DFT results

## first intermediate in the aqueous cleavage of the Si-Si bond of Si(OH)-Si at a corner of a ten-atom cage cut from silicon and capped with H, as on a (111) face (a cluster model of silicon) by HF, 3 further explicit waters, etchant at 1 mol/L, associative path; at this point: adduct
B3LYP-D4/C-PCM results
Si-Si distance (bond to the leaving group): 2.478 Å
Si-F distance (new bond): 1.864 Å
angle between the new bond and the bond to the leaving group: 173 degrees